DFT results

compound  space group  method  remark  highest Γ-point phonon frequency [cm⁻¹]
Mn3GaN  No. 221  r²SCAN  doubtful; without LO-TO splitting  617